Calculated properties

At the r²SCAN level, Co2PdNi6 [C2/m] shows a magnetic moment of 0.92 μB/atom.
According to HISS, the (010) surface of In2Ga3N3As2 [Cm] (3.6 Å film) has a theoretical VBM–CBM gap of 2.91 eV.
According to r²SCAN, Na3CaTa4N8 [R-3m] has a V/N of 11.9 Å³ per atom.
According to SevenNet-0 (machine-learned potential), Ni₆Cu₅Al [#71] (remark: without LO-TO splitting) has an ω_max(Γ) of 327 1/cm.
According to HSE06, the (101) CaCoSb₂ surface [#129] (7.8 Å film) has a work function Φ of 4.62 eV.
According to r²SCAN, a platinum-on-nickel substitution in FeCo₄Ni₄ [#139] (1 in 12) has an electronic density of states near the Fermi level (within about 0.4 eV) of 0.935 states/eV per atom, a spin polarization around the Fermi energy of -71.16 %, a net spin magnetic moment per cell of 38.83 μB and a largest local magnetic moment (spin contribution) of 3.033 μB.
According to HSE06, the (010) surface of Cd2HgS3 [Cmc21] (3.6 Å film) has an E_vac − E_CBM of 3.60 eV.
At the mBEEF level, a neutral niobium-on-chromium antisite in a sheet of NbCr₂Se₆ (27-atom cell) (remark: doubtful) shows a net spin magnetic moment per cell of 12.88 μB.
At the HSE06 level, P substituting for O (site 3 of 4) in Li6Nb2O7 [P-1] (14.3% P) shows a theoretical maximum bandgap in the neighbourhood of the Fermi energy of 1.383 eV and a theoretical ε(lowest unoccupied) − ε(highest occupied) of 0.000 eV.
At the GGA-PBEsol level, the (110) surface of ScPd2Ga [Fm-3m] (20.0 Å film) shows an electronic density of states near the Fermi level (within about 0.2 eV) of 0.530 states/eV per atom.
According to HSE06, a neutral platinum vacancy defect (next to 6 Se) in Sn₂Pt₂SSe₇ [#1] (36-atom cell) has a theoretical maximum bandgap in the neighbourhood of the Fermi energy of 1.012 eV and a theoretical ε(lowest unoccupied) − ε(highest occupied) of 1.012 eV.
According to mBEEF, the (110) surface of Fe2IrAl3 [P4/mmm] (4.1 Å film) has a magnetic moment of 0.78 μB/atom.